Simulation summary

formula	symmetry	case	theory	remark	result	experiment
SrAu2Al2	P4/nmm	(100) surface, 6.7 Å film	r²SCAN	-	work function Φ 3.54 eV	-
hafnium tantalum aluminum carbide (Hf3TaAl2C2)	#156	-	r2SCAN+SOC	-	N(E) within ~0.4 eV of EF 0.306 states/eV per atom	-
VMoMn4 intermetallic	#216	-	r2SCAN+rVV10	-	N(E) within ~0.4 eV of EF 1.325 states/eV per atom	-
scheelite-type YVO4	-	point defect La_Y, substitution level 1/4	r²SCAN	-	a-axis lattice constant 5.071 angstrom; lattice constant c 11.39 angstrom; mean dopant-site bond length (CN = 8) 2.476 angstrom; relative change in volume per atom 3.442 %	-
Sn2GeSSe5	#156	point defect Si_Sn (site 1 of 2), substitution level 1/8	HISS	-	calculated widest gap in the density of states around EF 0.757 eV; calculated energy of the lowest unoccupied state relative to the highest occupied state 0.757 eV	-
rhombohedral perovskite BiAlO3	-	point defect Te_Al, substitution level 1/8	AM05	-	total spin magnetic moment of the cell 0.997 Bohr magnetons; highest spin moment of any atom 0.296 Bohr magnetons	-
Sc2ZrAl6	P6/mmm	neutral Al-on-Sc antisite, 54-atom cell, from the pure elements	PET-OMat-S (machine-learned potential)	-	formation enthalpy 1.51 eV	-
Hf2Zr7	P-62m	Ti substituting for Zr (11-fold site), 1 in 21	HSE06	-	N(E) within ~0.4 eV of EF 0.811 states/eV per atom	-
cesium zinc indium chloride (CsZnInCl6)	#149	(11-20) facet, 6.5 Å thick	HSE06	-	calculated Eg (direct) 5.036 eV	-
MoSTe	P3m1	Se substituting for S (site 1 of 3), 1 in 12	PET-OMAD-S+D3(BJ) (machine-learned potential)	-	substitutional energy 0.51 eV	-
rubidium indium sulfide (Rb4In2S5)	#2	point defect Tl_In (site 2 of 2), substitution level 1/8	r²SCAN	-	a-axis lattice constant 7.657 angstrom; b-axis lattice constant 9.405 angstrom; lattice constant c 10.95 angstrom; mean dopant-site bond length (CN = 4) 2.548 angstrom; relative change in volume per atom 0.404 %	-
Na4LiI5	Immm	(010) surface, 12.7 Å film	HSE06	-	calculated band gap 4.74 eV	-
Ru4Ir4Ni intermetallic	#139	-	HSE12s	-	calculated band gap 0.00 eV	-
Ga3SeS2	#8	-	r2SCAN+D3(BJ)	-	formation energy per atom -0.77 eV/atom	-
InAl4P2As3	#119	point defect Cd_In, substitution level 1/5	PBEsol	doubtful	total spin magnetic moment of the cell 0.371 Bohr magnetons; highest spin moment of any atom 0.024 Bohr magnetons	-
sodium nickel oxide (NaNiO2)	#59	-	LDA	-	N(E) within ~0.2 eV of EF 0.276 states/eV per atom	-
Ga2Al3 intermetallic	#166	(10-11) facet, 7.5 Å thick	vdW-DF-C09	-	work function Φ 4.11 eV	-
manganese platinum phosphide (MnPt5P)	#123	neutral point defect N_i, 28-atom supercell, elemental reference states	r²SCAN	-	formation enthalpy 2.81 eV	-
calcium nickel boride (Ca3Ni7B2)	#12	-	PBEsol	-	N(E) within ~0.4 eV of EF 0.409 states/eV per atom	-
copper selenide (CuSe2)	-	(10-10) slab, ~10 Å thick	HSE06	-	N(E) within ~0.2 eV of EF 0.440 states/eV per atom	-
Cd7Se3Te4	#160	point defect As_Se (site 1 of 3), substitution level 1/9	PBEsol	doubtful	total spin magnetic moment of the cell 0.280 Bohr magnetons; highest spin moment of any atom 0.034 Bohr magnetons	-
alpha-PbO2	-	point defect In_Pb, substitution level 1/8	HISS	-	calculated widest gap in the density of states around EF 1.000 eV; calculated energy of the lowest unoccupied state relative to the highest occupied state 1.000 eV; total spin magnetic moment of the cell 1 Bohr magnetons; highest spin moment of any atom 0.513 Bohr magnetons	undoped PbO2 (β, P42/mnm): optical gap 1.7 eV
SbGaS2Te	#9	point defect I_Te, substitution level 1/6	r²SCAN	doubtful: it includes the strain energy of another functional's geometry	substitutional energy 0.05 eV	-
magnesium zinc tin oxide (Mg2ZnSn5O8)	#25	point defect In_Mg (site 2 of 2), substitution level 1/4	B3PW91	doubtful	total spin magnetic moment of the cell 0.250 Bohr magnetons; highest spin moment of any atom 0.021 Bohr magnetons	-
chalcopyrite ZnGeAs2	-	point defect Ni_Zn, substitution level 1/8	HSE06	-	calculated widest gap in the density of states around EF 0.465 eV; calculated energy of the lowest unoccupied state relative to the highest occupied state 0.000 eV	undoped ZnGeAs2 (chalcopyrite, I-42d): band gap 1.15 eV (300 K)
Sr3ScFe2O9	P-3m1	Ba substituting for Sr (site 2 of 2), 1 in 9	HSE06	doubtful: it includes the strain energy of another functional's geometry	substitutional energy 0.27 eV	-
Zr6AuAg intermetallic	#139	(100) facet, 9.0 Å thick	HSE06	-	N(E) within ~0.2 eV of EF 0.988 states/eV per atom	-
manganese platinum oxide (MnPt3O8)	#166	atomically thin sheet, 2-layer	r2SCAN+rVV10	not the ground state	electron affinity (EA) 5.86 eV	-
cubic BaFeO3	-	point defect Cs_Ba, substitution level 1/8	PBEsol	-	total spin magnetic moment of the cell 28.38 Bohr magnetons; highest spin moment of any atom 2.773 Bohr magnetons	-
indium gallium nitride (In3GaN4)	#156	point defect Si_N (site 2 of 4), substitution level 1/16	PBEsol	doubtful: it includes the strain energy of another functional's geometry	substitutional energy 3.31 eV	-
strontium rhodium palladium germanide (Sr2Rh3PdGe4)	#115	neutral point defect Ge_i, 30-atom supercell, elemental reference states	PBEsol	-	formation enthalpy 1.72 eV	-
Rb3BiF6	R3	neutral Rb vacancy (site 3 of 3), 30-atom cell, from the pure elements	r2SCAN+rVV10	-	formation enthalpy 4.89 eV	-